Calculated properties

Task: estimate the hybrid DFT (HSE06) result for Ba3Zr2Se7 (I4/mmm).
Answer: theoretical least direct gap 1.10 eV and theoretical band gap with spin-orbit coupling 0.72 eV

Task: estimate the hybrid DFT (HSE06) result for Ca₂CuP₂ (C2/m, monoclinic).
Answer: theoretical least direct gap 0.46 eV, theoretical band gap with spin-orbit coupling 0.12 eV and theoretical least direct gap with spin-orbit coupling 0.47 eV

Task: estimate the hybrid DFT (HSE06) result for Ag₂O₁₂P₄Sr (P4/nbm, tetragonal).
Answer: theoretical least direct gap 4.64 eV and theoretical band gap with spin-orbit coupling 4.57 eV

Q: What does hybrid DFT (HSE06) give for F₄InLi (Pbcn, orthorhombic)?
A: The theoretical least direct gap is 6.63 eV and the theoretical band gap with spin-orbit coupling is 6.63 eV.

Q: What does hybrid DFT (HSE06) give for C₆H₄Br₂S (P2₁/c, monoclinic)?
A: The theoretical least direct gap is 3.42 eV and the theoretical band gap with spin-orbit coupling is 3.41 eV.

Q: What does hybrid DFT (HSE06) give for Br₆K₂LaTl (R3, rhombohedral)?
A: The theoretical least direct gap is 4.89 eV, the theoretical band gap with spin-orbit coupling is 4.48 eV and the theoretical least direct gap with spin-orbit coupling is 4.54 eV.

Q: What does hybrid DFT (HSE06) give for Ca₆O₁₇P₄Sr (R3̄m, rhombohedral)?
A: The theoretical least direct gap is 5.95 eV and the theoretical band gap with spin-orbit coupling is 5.95 eV.

Q: What does hybrid DFT (HSE06) give for Br₅Y₂ (P2₁/m, monoclinic)?
A: The theoretical least direct gap is 1.15 eV.

Task: estimate the hybrid DFT (HSE06) result for B₂Na₂O₅Zn (C2/c, monoclinic).
Answer: theoretical least direct gap 5.35 eV and theoretical band gap with spin-orbit coupling 5.34 eV

Task: estimate the hybrid DFT (HSE06) result for IK₄P₂₁ (Cmcm, orthorhombic).
Answer: theoretical least direct gap 1.93 eV, theoretical band gap with spin-orbit coupling 1.79 eV and theoretical least direct gap with spin-orbit coupling 1.93 eV

Task: estimate the hybrid DFT (HSE06) result for Ba5Bi2O10 (Cc).
Answer: theoretical least direct gap 2.83 eV, theoretical band gap with spin-orbit coupling 2.82 eV and theoretical least direct gap with spin-orbit coupling 2.87 eV

Task: estimate the hybrid DFT (HSE06) result for AuCd₂Na₃O₆ (C2/m, monoclinic).
Answer: theoretical least direct gap 3.14 eV, theoretical band gap with spin-orbit coupling 2.98 eV and theoretical least direct gap with spin-orbit coupling 3.19 eV

Q: What does hybrid DFT (HSE06) give for Na5AuCl4 (I4/mmm)?
A: The theoretical least direct gap is 3.32 eV, the theoretical band gap with spin-orbit coupling is 2.23 eV and the theoretical least direct gap with spin-orbit coupling is 2.95 eV.

Task: estimate the hybrid DFT (HSE06) result for K₃LiO₄Pt (C2/c, monoclinic).
Answer: theoretical least direct gap 1.53 eV

Task: estimate the hybrid DFT (HSE06) result for C6H20N2O9Pt (P-1).
Answer: theoretical least direct gap 4.67 eV, theoretical band gap with spin-orbit coupling 4.71 eV and theoretical least direct gap with spin-orbit coupling 4.71 eV

Task: estimate the hybrid DFT (HSE06) result for Ba₃EuO₉Ta₂ (P3̄m1, trigonal).
Answer: theoretical least direct gap 0.83 eV